Simulation summary

film of Pnma K<sub>2</sub>SO<sub>4</sub>(001) on Pnma GeSe(100) by r2SCAN+rVV10 with HSE06 band edges -> ΔE<sub>v</sub> (K<sub>2</sub>SO<sub>4</sub> relative to GeSe) -2.00 eV, ΔE<sub>c</sub> (K<sub>2</sub>SO<sub>4</sub> relative to GeSe) 4.25 eV
I-42d ZnGeP2(100) on F-43m CuCl(100), fit 2 by HSE (remark: this method missed its lab check) -> ΔE<sub>v</sub> (ZnGeP<sub>2</sub> relative to CuCl) -0.46 eV, ΔE<sub>c</sub> (ZnGeP<sub>2</sub> relative to CuCl) -0.95 eV
film of P-4m2 AlInP<sub>2</sub>(112) [zincblende (110)] on P-4m2 InGaAs<sub>2</sub>(112) [zincblende (110)] by r2SCAN+rVV10 with HSE06 band edges (remark: not checked against measurements) -> ΔE<sub>v</sub> (AlInP<sub>2</sub> relative to InGaAs<sub>2</sub>) -0.85 eV, ΔE<sub>c</sub> (AlInP<sub>2</sub> relative to InGaAs<sub>2</sub>) 0.77 eV
P21/c La2SiO5(100) on R-3m MgCN2(11-20) by r2SCAN+rVV10 with HSE06 band edges -> ΔE<sub>v</sub> (La<sub>2</sub>SiO<sub>5</sub> relative to MgCN<sub>2</sub>) -1.40 eV, ΔE<sub>c</sub> (La<sub>2</sub>SiO<sub>5</sub> relative to MgCN<sub>2</sub>) -0.18 eV